Simulation summary

Crystal	Symmetry	Method	K_0 [GPa]
Ba3HfSn2O9	Cmmm	MACE-MPA-0 (machine-learned potential)	139
Pt6ZnSn	P4/mmm	PET-OMat-S (machine-learned potential)	199
Ba2FeNbO6	P4/mmm	PBEsol	142
FeNi2	I4/mmm	SevenNet-0 (machine-learned potential)	122
Cu2GaBTe4	I-4	PET-OMAD-S (machine-learned potential)	64
NaBiHf2O6	P4/mmm, no. 123	SevenNet-0+D3(BJ) (machine-learned potential)	169
IrCuAl2	P4/mmm, no. 123	SevenNet-0 (machine-learned potential)	184
BiGaO3	P63/mmc, no. 194	vdW-DF2	117